Ba-Ca compound BaCa (space group P4/nmm, tetragonal) | WC (remark: doubtful: it includes the strain energy of another functional's geometry) | heat of formation: 0.03 eV/atom